Simulation summary

We ran DFT-PBEsol on monoclinic FePtAu4 in C2/m (remark: doubtful: the cell and its end members may not have kept one structure) and found that its ΔE_mix vs. C2/m FePt5 and C2/m FeAu5 is 18.91 meV/atom.